DFT results

2H-WTe2, sheet, 1L | r²SCAN | electron affinity χ 3.60 eV
ordered GaTe0.5Se0.5 (space group P-3m1), sheet, 1L | PBE+D3 (remark: doubtful) | electron affinity χ 3.58 eV
Ga2AlNP2, (010) film, about 7 Å thick (on the ordered crystal's own axes) | PBE | electron affinity χ 3.79 eV
cotunnite-type ThS2(0 0 1) surface, d_slab = 8.6 Å | r2SCAN+D3(BJ) | electron affinity χ 3.68 eV
rhombohedral BiAlO3 (space group R3c), (11-20) surface, 10.8 Å film | PBEsol | electron affinity χ 3.42 eV
Bi3SbTe6 (space group Cm), sheet, 2 monolayers | LDA | electron affinity χ 4.44 eV
Si2CGe(11-20) surface (space group P3m1), d_slab = 3.4 Å | PBE | electron affinity χ 4.34 eV
rutile TiO2(1 1 0) surface, d_slab = 9.7 Å | PBEsol | electron affinity χ 5.99 eV; vs measured: TiO2 (rutile, P42/mnm): electron affinity = 3.9 eV (approximate)
orthorhombic MgSiN2(1 0 0) surface (space group Pna2_1), d_slab = 8.0 Å | PBE | electron affinity χ 2.67 eV
magnesium cadmium oxide Mg2CdO3 (space group Immm), (0 1 0) surface plane, d_slab = 4.4 Å | rVV10 | electron affinity χ 3.56 eV
Si4CGe3(0 1 0) surface (space group Cm), d_slab = 3.7 Å | LDA | electron affinity χ 4.50 eV
rhombohedral Sb2Se3, sheet, 1L | rev-vdW-DF2 | electron affinity χ 5.01 eV; vs measured: Sb2Se3 (Pnma): electron affinity = 4.15 eV
niobium oxide Nb2O5 (space group Pmmn), (0 1 0) surface plane, d_slab = 6.4 Å | r²SCAN | electron affinity χ 3.77 eV; vs measured: Nb2O5 (phase not stated): electron affinity = 4.25 eV
anatase HfO2(0 0 1) surface, d_slab = 10.6 Å | PW91 | electron affinity χ 2.43 eV; vs measured: HfO2 (phase not stated): electron affinity = 2.5 eV
ordered HfSTe0.5Se0.5, sheet | r²SCAN | electron affinity χ 4.80 eV
InGaNSb(11-20) surface (space group P3m1), d_slab = 7.7 Å | PBEsol | electron affinity χ 4.37 eV
2H-CdI2 (space group P-3m1), sheet, 1 layer | PBE+D3(BJ) | electron affinity χ 3.84 eV
ordered Mg0.25Cd0.25Zn0.5O(0 1 0) surface (space group Amm2), d_slab = 7.8 Å | PBEsol | electron affinity χ 5.53 eV
KO3Cl phase II(11-20) surface, d_slab = 17.1 Å | LDA | electron affinity χ 1.26 eV
Sb2Se2S, sheet | PBEsol+D3(BJ) (remark: doubtful) | electron affinity χ 4.43 eV
Zn3SO2 (space group Cmc21), (110) surface, 15.3 Å film | rev-vdW-DF2 | electron affinity χ 4.94 eV
trirutile MgTa2O6(0 0 1) surface, d_slab = 18.4 Å | PBE0@PBE | electron affinity χ 3.77 eV
ordered Si0.5Ge0.5(0 0 1) surface (space group C2/c), 8.3 Å thick hydrogen-passivated film | LDA | electron affinity χ 3.68 eV
diamond (C), (1 1 0) surface plane, 18.9 Å thick hydrogen-passivated film | PBE+D3 | electron affinity χ 1.00 eV